Simulation summary

zinc-blende gallium arsenide (F-43m), vacancy–Be complex (V_As–Be_Ga), N↑ − N↓ equivalent to 1 μB at q = -1 and 0 μB at q = -2 by HSE06 (remark: one charge is never the lowest (negative U); the pair isn't bound at some charges) => double acceptor level (2−/−) above E_v 1.09 eV, double acceptor level (2−/−) below E_c 0.26 eV
α-quartz GeO2 (P3121), Mg on Ge's site, net spin 0 μB at charge 0 and 1 μB at charge -1, in a metastable form at charge -1 by DD-r²SCAN (remark: it has rearranged away from the named sites) => ΔQ in the one-dimensional configuration coordinate diagram (0/-1) 6.75 amu^½ Å, largest shift in atomic position between the relaxed 0 and -1 charge states 0.94 Å
amorphous Ga-Zn mixed oxide with a molar Ga-to-Zn ratio of 1:2, O atom (bonded to 1 Ga and 3 Zn; 2.55 Å from the defect) at an O vacancy (charge +2; the missing O was bonded to 1 Ga and 3 Zn; nearest metals Ga at 2.1 Å, Zn at 2.4 Å, Zn at 2.4 Å, Zn at 2.6 Å and Zn at 3.3 Å) by LAK on r²SCAN geometries (remark: such values missed their lab check; a learned potential made the glass; includes a lasting rearrangement of the glass) => ¹⁷O NMR quadrupolar coupling parameter C_Q -1.26 MHz
single-layer GaSe-structured InTe atop a polar single layer of α-In2Se3-structured Ga2Se3, √3×√3 on 2×2 cells, rotated by 30°, the polar layer strained to fit, the polar layer's dipole away from GaSe-type InTe, which lies on its sixfold side by optB86b-vdW (remark: not checked against measurements) => valence-band maximum (VBM) vs. vacuum above the slab -5.532 eV, conduction band edge with respect to the vacuum level above the slab -4.887 eV